Computed values

Q: What does r²SCAN+rVV10 give for HfN(100) + 4.9 F/nm² (adsorbed on the bare surface) (0.81 nm² surface cell) (remark: from a provisional projection; r2SCAN+rVV10's magnetism here may be an artefact)?
A: The mean F-Hf ICOHP for added fluorine bonded to 1 Hf is -7.31 eV and the average covalent bond order ICOBI between F and Hf for newly added F bonded to 1 Hf is 0.85.